Computed values

Calculations on the barium magnesium fluoride BaMg2F6 (P4/mmm, No. 123) with r²SCAN yield a hole mass (in the ab plane) of 22 m_e and a hole mass (along c) of 5.8 m_e.
With r²SCAN+rVV10, we obtain for Ra2MgAs2 (Ibam) a hole mass (along c) of 0.31 m_e, a hole mass (along b) of 0.56 m_e and a hole mass (along a) of 1.0 m_e.
With r²SCAN+U+rVV10, we obtain for Hg3MnBr8 (R-3m) a hole mass (in the ab plane) of 2.9 m_e and a hole mass (along c) of 2.1 m_e.
Calculations on C8H14K2O12 (P21/c) with r²SCAN+rVV10 yield a hole mass (along b) of 4.2 m_e and a hole mass (along c) of 10 m_e.